DFT results

Within r²SCAN+rVV10, Ba4Pt2I (space group R-3m) is found to have a theoretical band-gap energy (incl. SOC) of 0.00 eV.

C$_{10}$H$_{16}$N$_2$O$_4$ (space group P2$_1$) was studied in r²SCAN+rVV10, where its minimum H–O interatomic distance equals 0.98 Å, its minimum H–N interatomic distance equals 1.04 Å, its minimum C–H interatomic distance equals 1.08 Å, its minimum O–N interatomic distance equals 1.25 Å and its nearest-neighbour spacing d(C–C) equals 1.39 Å.

BaSr2Ga2Ge2 (space group Immm) was studied in r²SCAN, where its nearest-neighbour spacing d(Ga–Ga) equals 2.50 Å, its minimum Ga–Ge interatomic distance equals 2.57 Å, its minimum Sr–Ga interatomic distance equals 3.34 Å and its minimum Ba–Ga interatomic distance equals 3.50 Å.

Within r²SCAN, Al1 Ni1 Rh1 Ti1 (space group F$\bar{4}$3m) is found to have a rigidity modulus of 71.5 GPa, a Young modulus of 191 GPa, a Poisson's ratio (μ) of 0.34, a ρ of 7.34 g/cc, a bulk modulus B of 195 GPa and a universal elastic anisotropy index of 2.0.